Computed values

According to r²SCAN, Cl substituting for Ru at the RuAl(110)/Ta-terminated WC-type TaN(0001) coincidence interface (substituting on the most compressed Ru site, one solute atom per 1.51 nm², matched at 6:10 surface cells, rotated by 24.7°, TaN strained by 1.6% and -0.5%) (remark: not checked against measurements; an idealized interface, with no sites tried inside the TaN) has a solute segregation energy, referenced to a substitutional site in bulk RuAl (negative values favour segregation) of 0.29 eV. According to r²SCAN, Si_Ru at the Σ3 (112)[1-10] STGB in CsCl-type RuAl (X_Ru substitutional at the GB, distance to GB plane 1.3 Å, one X atom per 0.87 nm²) (remark: not checked against measurements; the host has moments that may be an artifact) has a solute segregation energy, referenced to a substitutional site in bulk RuAl (negative values favour segregation) of -0.85 eV. According to RPBE, S replacing Ru at the coincidence interface between RuAl(110) and Ti(0001) (1.26 nm² of interface per solute atom, supercell with 10:18 surface cells, rotation angle 5.3°, in-plane strains in Ti of -2.2% and -4.2%) (remark: not checked against measurements; an idealized interface, with no sites tried inside the Ti; the solute relaxes over 1 Å off that site) has an E_seg at the most stable segregation site, relative to a substitutional site in bulk RuAl (negative if bound) of -1.13 eV. According to r²SCAN, S substituting for Ru at the metastable form of the coincidence interface of RuAl(110) with O-terminated α-quartz SiO2(0001) (Ru-site substitutional solute 2.6 Å off the interface plane, 1 solute per 1.26 nm², 10:6 surface-cell ratio, 0° in-plane rotation, SiO2 under 1.1% and -1% strain) (remark: not checked against measurements; an idealized interface, with no sites tried inside the SiO2; the partner has distorted; the clean interface may be only metastable; a lower, rearranged form isn't counted; the host has moments that may be an artifact; the interface was relaxed in a higher electronic state) has a solute segregation energy, referenced to a substitutional site in bulk RuAl (negative values favour segregation) of -2.75 eV.